HISS+SOC predicts that HfPdSi in Pnma has a calculated HOMO-LUMO energy gap ΔEHL of 0.000 eV.
optB88-vdW gives Ag2HgSnTe4 in I-42m a calculated HOMO-LUMO energy gap ΔEHL of 0.000 eV.
PBEsol predicts that substitutional Zn on the Hg site (Zn_Hg) in Cu2HgGeS2Se2 in Fmm2 (substitution level 1/4) has a calculated HOMO-LUMO energy gap ΔEHL of 0.043 eV.
LDA predicts that substitutional C on the N site (C_N) (site 2 of 4) in Sc5InN6 in Pmmm (substitution level 1/12) has a calculated HOMO-LUMO energy gap ΔEHL of 0.000 eV.
HISS gives substitutional Hf on the Nb site (Hf_Nb) (6-fold site) in Ba2Nb2O7 in Cmc21 (substitution level 1/8) a calculated HOMO-LUMO energy gap ΔEHL of 2.658 eV, a M_tot per cell of 1 μB and a maximum spin magnetic moment on a single atom of 0.539 μB.
HSE06 gives rhombohedral graphite (carbon) a calculated HOMO-LUMO energy gap ΔEHL of 0.048 eV.
HSE06 gives a neutral Ge vacancy (site 4 of 9) in Sn3Ge13 in Cm (32-atom cell) a calculated HOMO-LUMO energy gap ΔEHL of 0.000 eV.
r²SCAN0 predicts that RuAgF6 in P-31c has a calculated HOMO-LUMO energy gap ΔEHL of 2.722 eV and a maximum spin magnetic moment on a single atom of 2.333 μB.
PBEsol predicts that In5AlN6 in P3m1 has a calculated HOMO-LUMO energy gap ΔEHL of 0.000 eV.
GW (G0W0 from r²SCAN) predicts that substitutional N on the S site (N_S) in Rb2TaSCl5 in I4mm (substitution level 1/4) has a calculated HOMO-LUMO energy gap ΔEHL of 2.843 eV.
HSE06+D3(BJ) predicts that substitutional Si on the Al site (Si_Al) in TiAl2Br8 in C2/c (substitution level 1/8) has a calculated HOMO-LUMO energy gap ΔEHL of 1.551 eV, a M_tot per cell of 7 μB and a maximum spin magnetic moment on a single atom of 1.640 μB.
SOGGA11-X gives substitutional Ni on the Tl site (Ni_Tl) (site 1 of 2) in RbScTl2Cl6 in R3 (substitution level 1/6) a calculated HOMO-LUMO energy gap ΔEHL of 5.149 eV, a M_tot per cell of 1 μB and a maximum spin magnetic moment on a single atom of 0.966 μB.
DD-PBE0 gives S substituting for Cl in K3YCl6 in R-3 (1 in 24) a calculated HOMO-LUMO energy gap ΔEHL of 4.569 eV, a M_tot per cell of 1 μB and a maximum spin magnetic moment on a single atom of 0.524 μB.
M11 gives substitutional Si on the Al site (Si_Al) (next to 4 As) in In2AlPAs2 in P1 (substitution level 1/4) a calculated HOMO-LUMO energy gap ΔEHL of 0.000 eV.
LDA gives substitutional Hg on the Cu site (Hg_Cu) in cuprous nitride in Pm-3m (substitution level 1/24) a calculated HOMO-LUMO energy gap ΔEHL of 0.000 eV.
HSE06 predicts that substitutional In on the Mo site (In_Mo) in beta-moly disilicide (substitution level 1/9) has a calculated HOMO-LUMO energy gap ΔEHL of 0.000 eV.
MS-PBEl predicts that substitutional Pb on the Sn site (Pb_Sn) (6-fold site) in Sn3As2Se6 in P-3 (substitution level 1/9) has a calculated HOMO-LUMO energy gap ΔEHL of 0.172 eV.
PBEsol+D3(BJ) gives In4PAsSb2 in Amm2 a calculated HOMO-LUMO energy gap ΔEHL of 0.000 eV.
r²SCAN+D3(BJ)-ATM gives substitutional Na on the Mg site (Na_Mg) in MgPd3O6 in Cmmm (substitution level 1/4) a calculated HOMO-LUMO energy gap ΔEHL of 0.000 eV.
r2SCAN gives CuSbS in Pnma a calculated HOMO-LUMO energy gap ΔEHL of 0.027 eV.
r2SCAN gives substitutional Ta on the Nb site (Ta_Nb) (site 3 of 6) in Nb3S5 in P1 (substitution level 1/12) a calculated HOMO-LUMO energy gap ΔEHL of 0.000 eV.
r2SCAN gives substitutional Sb on the Mo site (Sb_Mo) in Mo3S4 in R-3 (substitution level 1/12) a calculated HOMO-LUMO energy gap ΔEHL of 0.000 eV.
HSE06 gives substitutional Sn on the Al site (Sn_Al) (site 1 of 2) in In3Al2P5 in Cm (substitution level 1/6) a calculated HOMO-LUMO energy gap ΔEHL of 0.000 eV.
HSE06 gives a neutral missing Sb atom (v_Sb) (next to 2 Al and 2 Ga) in Ga3AlSb4 in P-4m2 (32 atoms/cell) a calculated HOMO-LUMO energy gap ΔEHL of 0.000 eV.